Calculated properties

trigonal Nb2 Ti3 V4 [P-3m1] (+2% biaxial strain in the (0001) plane) was studied in HISS, where its volume equals 16 Å³ per atom.
Within SCAN+rVV10, trigonal Ag1 Cl6 K1 Mn1 [P312] (remark: doubtful) is found to have a CBM effective mass of 4.31 m0.